DFT results

Q: What does r2SCAN give for a free-standing 1.18 nm diameter [110] nanowire of Os$_2$Al$_3$ (No. 139) (wire stoichiometry Al$_{21}$Os$_{14}$, 35 atoms in the 1D unit cell) (remark: not checked against measurements; partly reconstructed from the ideal cut; magnetic here, unlike the bulk, perhaps spuriously)?
A: The energy per atom relative to the bulk crystal at 0 K is 0.743 eV per atom and the excess energy per unit nominal surface area at 0 K is 2.56 J m-2.